First-principles data

hydroxylated (-111) surface of monoclinic ZrO2 with 4.5 bridging OH groups per nm², surface Zr atom (bonded to 6 O, and to O of the adsorbate; 1.3 Å below the adsorbate-free surface's top heavy atom) beside intact adsorbed SiMe3(OEt), surface coverage 0.75 nm⁻² | HSE06 ΔSCF on r2SCAN+rVV10 geometries (remark: its lab check passed, but had no case like this; its calibration, in a metal, may not carry over; a bond of the surface opens; less sure for a transition metal in a compound) | core-level Zr 3d5/2 binding energy (from the vacuum level of the adsorbate-free surface, calibrated to one measured line): 186.58 eV